- hexagonal rhenium (P63/mmc, No. 194), lithium on a rhenium site at an I2-type (0001) stacking fault: r2SCAN (remark: this method missed its lab check) change in the fault energy per 1% of sites (estimated for a dilute random solution) -5.4 mJ/m²
- cubic elemental silver (Fm-3m, No. 225), Cu_Ag at the ISF on the (111) plane: r2SCAN (VASP) (remark: this method missed its lab check; no larger than its uncertainty) change in the fault energy per 1% of sites (estimated for a dilute random solution) 0.2 mJ/m²
- hexagonal osmium (P63/mmc, No. 194), gold on an osmium site at an I2-type (0001) stacking fault: r2SCAN (remark: this method missed its lab check; the reference site may not be converged) change in the fault energy per 1% of sites (estimated for a dilute random solution) -40.0 mJ/m²